Simulation summary

(100) Rh8Pd surface [I4/mmm, #139], 8.0-Å-thick slab by PBEsol+DMFT -> largest long-lived d-shell local moment in the paramagnetic state 0.269 μB, largest instantaneous d-electron local moment 1.340 μB, ratio of the quasiparticle effective mass to the band mass 1.305